DFT results

With rigid-ion Morse (force field), we obtain for monoclinic Al4O8Ti (space group C2/m, #12) a bulk modulus of 192 GPa.